Calculated properties

Compound, Space group, Case, Functional, Remark, Electron affinity [eV]
KSnH, P2_1/m, "(010) facet, 11.4 Å thick", HLE16, -, 2.9
InAlSe3, -, sheet, HISS, doubtful, 4.8
Ag3MnF7, -, "(010) film, approximately 11 Å thick, indexed in the unit cell of the ordered structure", r2SCAN, -, 4.8
Bi2O2Se, C2/c, "(100) surface, 12.4 Å film", BEEF-vdW, -, 3.1
RbAuSe, Cmcm, "(100) facet, 6.8 Å thick", r2SCAN, -, 2.4
GaAlS3, Pnma, "(010) facet, 5.3 Å thick", LDA, -, 4.3
GeSe, -, "Al substituting for Ge in a sheet, 6.25% Al", LDA, doubtful, 3.9
InGaSSe, Pmn2_1, "(100) facet, 9.7 Å thick", HLE16, -, 5.3
InAlO3, R3c, "(11-20) surface, 7.7 Å film", PBEsol, -, 4.8
Sc2Se3, R-3m, "sheet, thickness of 2 layers", r²SCAN+D3(BJ), -, 4.9
SnGe5, P2_1/m, "(010) facet, 8.2 Å slab, dangling bonds saturated with H", PBEsol, -, 3.6
Li2MgZnN2, R3m, "(11-20) facet, 8.7 Å thick", r2SCAN, -, 2.5